Computed values

## Sr8Mn2PtN8 (space group C2/m)
DFT (r2SCAN) results
magnetization M: 0.00 Bohr magnetons per atom

## Cs2AgU2S6 (space group No. 12)
r2SCAN+rVV10 results
magnetization M: 0.27 Bohr magnetons per atom

## V2Ni9Cu (space group No. 123)
DFT (r2SCAN) results
magnetization M: 0.04 Bohr magnetons per atom

## YCo5P2 (space group No. 71)
DFT (r2SCAN) results
magnetization M: 0.00 Bohr magnetons per atom

## Fe2Rh3Al (space group No. 65)
DFT (r2SCAN) results
magnetization M: 1.46 Bohr magnetons per atom

## MgZr2Co2 (space group No. 71)
DFT (r2SCAN) results
magnetization M: 0.00 Bohr magnetons per atom

## Ti6CoPd5 (space group No. 12)
DFT (r2SCAN) results
magnetization M: 0.00 Bohr magnetons per atom

## Zr6Co5Ir (space group No. 65)
DFT (r2SCAN) results
magnetization M: 0.49 Bohr magnetons per atom